DFT results

| Formula | Space group | Case | Functional | Remark | ²⁹Si Fermi contact term [MHz] | b(²⁹Si) (A∥ = a + 2b) [MHz] |
|---|---|---|---|---|---|---|
| diamond cubic Si | Fd-3m | interstitial C next to interstitial C, charge -1, spin 1/2, about Cs symmetry, nucleus: Si with 4 Si at 2.32 to 2.36 Å, 5.12 Å from the atom with the most spin, mean of 2 alike | DD-PBE0 on HSE06 geometries | the isotropic part lacks core polarization | -18.0 | -1.81 |
| 4H-SiC | P63mc | Ge on Si's site next to interstitial H, 4H polytype, charge 0, spin 1/2, on the quasi-cubic site of Si, about Cs symmetry, nucleus: Si with 4 C at 1.87 to 1.89 Å, 3.97 Å from the atom with the most spin, mean of 2 alike | PBEsol on HSE06 geometries | this charge is never the stable one; the isotropic part lacks core polarization | -31.2 | -2.98 |
| quartz (SiO2) | P3221, trigonal | Hf–vacancy complex (Hf_Si–V_O), charge -1, spin 1/2, about C1 symmetry, nucleus: Si with 4 O at 1.58 to 1.63 Å, 3.23 Å from the atom with the most spin | PBEsol on HSE06 geometries | a lower, rearranged state exists; the isotropic part lacks core polarization | -8.43 | -0.85 |